Calculated properties

We ran rev-vdW-DF2 on ZnSnSCl2 (Cmcm) (ε_[001] = +0.8%, uniaxial) and found that its volume is 23 Å³ per atom. We ran LAK on Rb2PbBr2I2 (I4/mmm) and found that its volume is 46 Å³ per atom. We ran r2SCAN on Co3NiGe4 (Pm) and found that its volume is 13 Å³ per atom. We ran r2SCAN on WNb6 (C2/m) and found that its volume is 18 Å³ per atom.